r2SCAN+rVV10 predicts that the reaction In-O + H2 → In-H + H-O of one molecule with one In-O bond in vitreous InGaZnO$_4$ (at one 2.2 Å bond picked for a low transition state, with the attacked In bonded to 5 O, and the leaving O to 2 Zn and 2 In at angles of 103°, 104° and 105° to the bond, at the transition state) (remark: a learned potential made the glass; other bonds change too; reducing the cations instead may be far more favourable) has a partial charge of the attacked indium from Bader analysis of 1.90 e, a Bader charge of the leaving oxygen of -1.23 e, a net Bader charge on the reacting molecule's attacking H of -0.24 e and a Bader charge q(H) of the transferred atom of 0.22 e.
RPBE//rev-vdW-DF2 predicts that WCl$_5$ + 5/2 Al(CH$_3$)$_3$ → W + 5/2 Al(CH$_3$)Cl$_2$ + 5/2 C$_2$H$_6$ (solid W, all other species gaseous) (remark: this method missed its lab check, putting depositions too far uphill) has an electronic energy of reaction of -6.22 eV, a free energy change of the reaction at 200 °C, 1 bar of each gas of -6.51 eV, a free energy change of the reaction at 300 °C, 1 bar of each gas of -6.60 eV and a free energy change of the reaction at 400 °C, 1 bar of each gas of -6.69 eV.
TASK on r2SCAN+rVV10 geometries gives 2H-phase MoS$_2$ (P63/mmc) with 4.17% Re-for-Mo substitution (dopant concentration 7.7×10²⁰ cm⁻³) (bulk layered crystal, periodic array of neutral dopants, at the undoped r2SCAN+rVV10 lattice, no spin-orbit coupling) (remark: the same calculation in HSE06 missed its lab check) a Drude effective mass in the c direction of the dopant-free host with the same number of electrons in rigid bands of 4.69 m0 and a free-carrier optical mass for light polarized perpendicular to c (rigid-band host, equal electron concentration) of 0.528 m0.
r2SCAN+rVV10 gives a top Ti atom (originally bonded to 5 O) carrying 2 acnac (the surface has 2 H on its O atoms; acnac = 4-iminopent-2-en-2-olate) on adsorbate-free anatase TiO$_2$(101) (1.55 nm² cell) (remark: a state may be metastable; crowded by its periodic images) a Bader atomic charge of Ti of 2.27 e, a Σq_Bader over the ligands of -1.00 e, a Ti atom outward displacement of 2.69 Å, a shortest Ti–surface bond length of 1.71 Å and a number of surface bonds retained by the Ti atom of 1.